First-principles data

r2SCAN gives Be on Si's site at the Si core of the 90° Shockley partial in SiC (space group F-43m) (Burgers vector 1/6⟨112⟩, line along ⟨110⟩, glide plane (111), core structure: glide set, with the double-period reconstruction, one defect per 12.3 Å of line) (remark: this method missed its lab check in Si) a segregation energy to the dislocation with E$_{F}$ at VBM + 0.52 eV, sign chosen so that positive means attraction of 3.26 eV and a segregation energy to the dislocation with E$_{F}$ at VBM + 1.72 eV, sign chosen so that positive means attraction of 1.16 eV.